Simulation summary

HSE06 run on hexagonal La2O3, Y on the La site next to Al on the La site, charge -1, spin 1/2, about Cs symmetry, nucleus: La with 7 O at 2.34 to 2.74 Å, 6.64 Å from the atom with the most spin, mean of 2 alike (remark: the isotropic part lacks core polarization) finished: smallest-magnitude principal value of the ¹³⁹La hyperfine tensor = 14.2 MHz, ¹³⁹La A-tensor principal component (intermediate in magnitude) = 14.7 MHz, largest-magnitude principal value of the HFC tensor A(¹³⁹La) = 15.1 MHz